First-principles data

Within r2SCAN + SOC, hexagonal PbPt (remark: not checked against measurements) is found to have a ρ₀λ product along a (constant mean free path approximation) of 8.94 ×10⁻¹⁶ Ω m², a c-axis ρ₀λ figure of merit in the constant-mean-free-path approximation of 17.8 ×10⁻¹⁶ Ω m² and a direction-averaged ρ₀λ product (constant mean free path approximation) of 10.7 ×10⁻¹⁶ Ω m².
In$_{5}$RhLa (space group P4/mmm) (r2SCAN lattice parameters and atomic positions) was studied in r2SCAN + SOC, where its ρ₀λ product along a (constant mean free path approximation) equals 16.8 ×10⁻¹⁶ Ω m², its c-axis ρ₀λ figure of merit in the constant-mean-free-path approximation equals 25.4 ×10⁻¹⁶ Ω m² and its resistivity-mean free path product ρλ in the constant-λ approximation (from the orientationally averaged conductivity) equals 18.9 ×10⁻¹⁶ Ω m².